r²SCAN run on Mo on AlN(10-10) finished: specific interfacial energy = 2.83 J m-2
r2SCAN with HSE06 band edges run on crystalline Zr3AlC4 on amorphous ZrO2 (remark: a learned potential made the glass; doubtful) finished: p-type barrier height = 4.205 eV
r2SCAN+rVV10 with HSE06 band edges run on vertical WTe2/MoTe2 heterostructure of monolayers (remark: this method failed a lab check: barrier for holes) finished: valence band offset ΔEv (positive if lower in the top layer) = -0.318 eV
a dielectric-dependent hybrid+SOC run on SrZrO3–KNbO3 heterointerface, strained to SrZrO3 (001) (remark: this method failed a lab check: barrier for electrons) finished: conduction band offset ΔEc (positive if lower in the first layer) = -2.446 eV